Simulation summary

Task: estimate the r2SCAN+rVV10 on rescaled r2SCAN geometries result for interstitial P in Ni3Si (Pm-3m) (another low site, P next to 8 Ni and 2 Si, host Ni displaced off the lattice sites, 1.01 Å from the nearest ideal Ni site) (remark: not checked against measurements; the small cell strains the interstitial, raising its energy).
Answer: E − E_ref (no ZPE, ref. = most stable site in r2SCAN, with P adjacent to 6 Ni + 2 Si) 0.04 eV

Q: What does PBEsol on rescaled r2SCAN geometries give for the Oᵢ defect in molybdenum hemicarbide (Mo₂C) (Pbcn) (a further low-energy site, O surrounded by 6 Mo and 2 C, offset 2.04 Å from the closest undisplaced Mo position) (remark: not checked against measurements; the lowest interstitial has a host atom off its site, which may take a high barrier to reach)?
A: The ΔE vs. r2SCAN ground-state site (O coordinated by 4 Mo, off-site host C), excl. ZPE is 0.10 eV.